Calculations on a boron substitutional on silicon next to a nitrogen substitutional on oxygen in α-quartz SiO2 (charge 0, spin 1, about C1 symmetry, nucleus: O with 2 Si at 1.59 to 1.62 Å, 2.63 Å from the atom with the most spin) with PBEsol on HSE06 geometries (remark: the ground state is unsure; HSE06, which gave the structure, may spread the hole too far) yield an a_iso(¹⁷O) of -6.82 MHz, an electron–nuclear dipolar coupling constant T for ¹⁷O (A∥ = A_iso + 2T) of -2.93 MHz, a ¹⁷O NQCC of -4.85 MHz and a Voronoi spin population of the atom of 0.040 electrons.
Calculations on interstitial hydrogen next to interstitial nitrogen in baddeleyite-type HfO2 (charge +1, spin 1/2, about C1 symmetry, nucleus: O with 3 Hf at 2.05 to 2.16 Å, 2.4 Å from the atom with the most spin) with DD-PBE0 on HSE06 geometries (remark: this charge is never the stable one) yield an a_iso(¹⁷O) of -21.5 MHz, an electron–nuclear dipolar coupling constant T for ¹⁷O (A∥ = A_iso + 2T) of -16.6 MHz, a ¹⁷O NQCC of 0.60 MHz and a Voronoi spin population of the atom of 0.095 electrons.